First-principles data

Q: What does PBE give for V2O5 (No. 25) (same cell size and shape as Ta2O5)?
A: The net magnetic moment is 0.00 μB per atom.

Q: What does PBE+U give for BaCuNiF7 (No. 5)?
A: The net magnetic moment is 0.00 μB per atom.

Task: estimate the r²SCAN result for Sr5Mn2InO10 (No. 139).
Answer: net magnetic moment 0.39 μB per atom

Task: estimate the PBE result for tetragonal MoO2 (starting from the rutile prototype).
Answer: net magnetic moment 0.67 μB per atom

Q: What does PBEsol give for T′-Sm2CuO4?
A: The net magnetic moment is 1.40 μB per atom.

Task: estimate the LDA result for Fe5Co2Pt2Pd (No. 123).
Answer: net magnetic moment 1.18 μB per atom

Task: estimate the PBE result for a 2D form of CoSb2Te4 (+0.75% equibiaxial in-plane strain).
Answer: net magnetic moment 0.15 μB per atom

Q: What does PW91 give for CoNiCuAl (No. 119)?
A: The net magnetic moment is 0.23 μB per atom.

Q: What does PBEsol give for Tl3CeF6 (No. 225)?
A: The net magnetic moment is 0.08 μB per atom.

Task: estimate the LDA result for ZrWMnOs (I-4m2).
Answer: net magnetic moment 0.00 μB per atom

Q: What does PBEsol give for ZrMoMn2Ru4 (R-3m) (+1.5% biaxial strain in the (0001) plane, other dimensions held)?
A: The net magnetic moment is 1.01 μB per atom.

Task: estimate the PBE result for Sr2MnCoO6 (No. 123) (under +3.6% shear between [100] and [001]).
Answer: net magnetic moment 0.54 μB per atom

Q: What does LDA give for ReHfTe4 (No. 156)?
A: The net magnetic moment is 0.12 μB per atom.

Q: What does LDA give for Fe2PtPd (Cmmm) (at 2 GPa)?
A: The net magnetic moment is 1.59 μB per atom.

Task: estimate the PBEsol result for Ta3VTe8 (No. 156).
Answer: net magnetic moment 0.06 μB per atom

Q: What does PBE give for MnCoTe (F-43m)?
A: The net magnetic moment is 1.33 μB per atom.

Task: estimate the PBE+U result for Ca2CoSn2O7 (No. 113).
Answer: net magnetic moment 0.00 μB per atom

Q: What does PBE give for Y2AlCoO6 (P-6m2) (remark: not the ground state)?
A: The net magnetic moment is 0.18 μB per atom.

Task: estimate the PBEsol result for MnAu (No. 221) (remark: not the ground state).
Answer: net magnetic moment 2.02 μB per atom

Task: estimate the PBE result for Pb2MnCdO4 (No. 123).
Answer: net magnetic moment 0.00 μB per atom

Q: What does PBE+U give for NaCuMnF6 (No. 102)?
A: The net magnetic moment is 0.33 μB per atom.

Q: What does PBEsol give for Co3NiCu3Hg (No. 187)?
A: The net magnetic moment is 0.62 μB per atom.

Q: What does r²SCAN give for CeRhIn5 (No. 123) (-3.6% (001) biaxial strain)?
A: The net magnetic moment is 0.16 μB per atom.

Q: What does PBE give for Co3Pd (No. 187)?
A: The net magnetic moment is 1.38 μB per atom.

Q: What does PBEsol give for brunogeierite (GeFe2O4)?
A: The net magnetic moment is 1.15 μB per atom.

Q: What does PBEsol give for MnTe (No. 194) (biaxially strained by +3.6% in the (0001) plane, cell otherwise fixed)?
A: The net magnetic moment is 0.00 μB per atom.

Task: estimate the rev-vdW-DF2 result for As2IrCoO6 (No. 99).
Answer: net magnetic moment 0.18 μB per atom

Q: What does PBE give for MnNi3 (No. 123) (+1.6% uniaxial strain parallel to [001])?
A: The net magnetic moment is 0.00 μB per atom.
Measurements on unstrained MnNi3 (phase not stated) find a saturation moment per atom of 1.02 μB.

Q: What does PBE+D3(BJ) give for YMoSe3 (No. 156) (-0.75% uniaxial strain parallel to [11-20])?
A: The net magnetic moment is 0.24 μB per atom.

Task: estimate the BLYP result for Co3Cu2 (No. 164).
Answer: net magnetic moment 0.91 μB per atom

Task: estimate the WC result for Heusler VFe2Si (same cell size and shape as MnFe2Si).
Answer: net magnetic moment 0.19 μB per atom

Q: What does PBE give for Ca7Mn4Ga4Sn9 (No. 83)?
A: The net magnetic moment is 0.46 μB per atom.